First-principles data

We ran r2SCAN+rVV10 on the band of the skeletal bend at N bonded to two C and Ge (mixed with the motion of the slab's own bonds; skeletal bend at Ge bonded to three Ge and N; the lower in wavenumber of 2 such; one mode per cell) at the reacting site after the step Ge-H* + Hf(NEtMe)4 → Ge-NEtMe* + HfH(NEtMe)3 on Ge(100)-(2×1):H with one H bonded to each Ge of every dimer (1.3 nm² cell) (remark: not checked against measurements; the product may have lower forms) and found that its infrared intensity (per cell, field normal to the surface) is 0.0 km/mol.
We ran transition-state theory on PBEsol with r2SCAN+rVV10's prefactor on a single Al adatom on Al(111) with 25% of the surface-layer atoms replaced by Cu (remark: not checked against measurements; the added element's arrangement is assumed; the prefactor is assumed, and may be tenfold off) and found that its rate per path of exchange with a surface atom (25 °C) is 1.5e+07 s⁻¹, its rate per path of exchange with a surface atom (100 °C) is 2e+08 s⁻¹, its rate per path of exchange with a surface atom (250 °C) is 4.1e+09 s⁻¹ and its rate per path of exchange with a surface atom (400 °C) is 2.2e+10 s⁻¹.